PBE0-D4//rev-vdW-DF2 gives gaseous Al2(C2H7N2)2(Me)4 in the saturated vapor over solid Al2(C2H7N2)2(Me)4 (C2H7N2 has SMILES CN(C)[NH-]) (molecular crystal, space group P-1, 1 formula unit per primitive cell, hypothetical packing copied from the Ga analogue) (remark: the same calculation in rev-vdW-DF2 missed its lab check on differences between like compounds; melting and decomposition are ignored; this method overstates metal-organics' vapor pressures, on average over tenfold; a very soft mode may overstate the entropy and pressure) a mole fraction in the saturated vapor at a total pressure of 1 Torr of 1.

r²SCAN predicts that a near-interface interstitial H atom in the pseudomorphic Al₀.₂₅Ga₀.₇₅N-on-GaN(0001) stack (5.3 Å into the GaN from interface 1, the Ga face, (0001), of GaN against Al0.25Ga0.75N, bonded to 1 N at charge +1, bonded to 3 Ga at charge -1) (remark: one site in one model; a metastable level in HSE06; the same calculation in HSE06 missed its lab check) has a Fermi level position above the GaN VBM where the stable charge state changes between 0 and -1 of 1.49 eV.

r²SCAN+rVV10 predicts that Hf-doped zinc-blende GaN (18.8% of cation sites) with 6.25% compensating cation vacancies (stress-free, one quasi-random Ga36Hf9N48 cell) has an average AIM (Bader) charge of Ga of 1.64 e, an average AIM (Bader) charge of Hf of 2.33 e and an average AIM (Bader) charge of N of -1.67 e.

r²SCAN on r²SCAN+rVV10 geometries predicts that an m-ZrO₂ (010) slab in vacuum (P21/c, 6 cation layers) (with 1 × (O added as a peroxide) on each face per 27 Å² cell) (remark: not checked against measurements) has an E_surf (mean of both faces, relative to the crystal and free O2 at 0 K) of 1.3 J m-2, a relative energy (references: bulk monoclinic P21/c and free O₂, 0 K) of 376.1 meV per cation, an oxygen adsorption energy E_ads per adatom in the peroxo configuration, with respect to the clean film and O₂ (exothermic if negative) of -0.065 eV and an unsigned vacuum potential jump ΔV_vac between opposite faces of 0.00 eV.

r²SCAN on r²SCAN+rVV10 geometries gives intact adsorbed HNMe2 on amorphous SiO₂ bearing 4.1 OH groups per square nanometer (coverage 0.69 per nm²) (remark: one small patch, and a learned potential made the glass; the surface is metastable, as it has a lower form; at best metastable, as a reacted form is lower) an adsorbate-induced vacuum level shift relative to the adsorbate-free surface of -0.40 eV.

HSE06-D3(BJ)//r²SCAN+rVV10 predicts that the reaction Y* + F* + Hacac(g) → Y(acac)* + HF(g) at a top Y atom (originally bonded to 8 F) on (010)-oriented YF₃ surface (1.66 nm² cell) (remark: not checked against measurements) has an energy change on ligand uptake of -0.16 eV.

r²SCAN predicts that an O atom (bonded to 1 In, 1 Ga and 1 Zn; to 1 In, 1 Ga and 2 Zn without the defect; 2.31 Å from the defect) at an O vacancy (charge +2; the missing O was bonded to 1 In and 3 Zn; nearest metals Zn at 2.2 Å, In at 2.2 Å, Zn at 2.4 Å, Zn at 2.5 Å and Zn at 3.3 Å) in amorphous InGaZnO₄ (remark: such values missed their lab check; a learned potential made the glass) has a ¹⁷O quadrupole coupling C_Q (eQV_zz/h) of 4.72 MHz and a quadrupole asymmetry parameter η of 0.28.

rev-vdW-DF2 gives an ordered monolayer of the alkyne C6H10 (R-C≡CH → RCC* + ½ H2, R = butyl) on bare (0001)-oriented cobalt surface (5.44 molecules per nm², 2 per cell) (remark: this kind of calculation missed its lab check; such tilts were far too large) an average angle between the molecular tails and the surface normal of 24.5 degrees.

rev-vdW-DF2//r²SCAN+rVV10 gives the reaction GeH3Cl(g) → GeH3* + Cl* (dissociative adsorption) at two bonded surface atoms (bare Si and bare Si) on otherwise hydrogen-terminated Si(110) surface (1.25 nm² cell) (remark: not checked against measurements) an adsorption energy of the reactant before it reacts (negative values mean binding) of -0.50 eV and a ΔE_rxn from the separated reactants to the product of -2.58 eV.

PBEsol ΔSCF on r²SCAN+rVV10 geometries predicts that a surface Ti atom (bonded to 6 Si, and to O and N of the adsorbate; 0.1 Å above the adsorbate-free surface's top heavy atom) beside intact adsorbed NO on bare TiSi₂ (001) substrate (C54 phase) (coverage 0.64 per nm²) (remark: its lab check passed, but had no case like this; the thin slab distorts; the surface is metastable, as it has a lower form; its calibration, in a metal, may not carry over; at best metastable, as a reacted form is lower) has a Ti 2p3/2 core-level binding energy (CLBE, Fermi-level reference, aligned to one measured peak) of 454.14 eV.

LAK with a full core hole on r²SCAN geometries gives an O atom (neighbours Ga at 1.90 Å (which has 3 O), Ga at 2.14 Å (4 O), In at 2.19 Å (6 O), In at 2.37 Å (6 O); 2.61 Å from the defect) at an O vacancy (charge 0; the missing O was bonded to 1 In and 2 Ga; nearest metals Ga at 1.6 Å, Ga at 1.9 Å, In at 2.0 Å, Ga at 3.2 Å and In at 3.2 Å) in a-InGaO (In:Ga = 3:1) (1 eV broadening, energy scale calibrated to ZnO's measured peak) (remark: not checked against measurements; a learned potential made the glass) an O K-edge absorption cross section at the 1st of 2 peaks of 0.86 Mb and an O K-edge XAS intensity at the top of peak 2 of 2 (as a cross section) of 0.81 Mb.

r²SCAN predicts that monoclinic Hf₀.₅Zr₀.₅O₂ of space group P21/c doped with Gd (6.25% of cation sites) and Ge (3.12% of cation sites), compensated by vacancies on 1.56% of O sites (stress-free, one quasi-random Zr15Hf14Gd2GeO63 cell) (remark: not checked against measurements) has a relative energy with respect to the ferroelectric Pca2_1 phase of -41.4 meV per formula unit.